{"compound": "Mg₂Si₂AsP₃", "space_group": "C2", "system": "H interstitial defect (Hᵢ), in the growth that favours it most", "method": "r²SCAN with HSE06 band edges", "defect formation enthalpy with the Fermi energy at midgap [eV]": 1.35}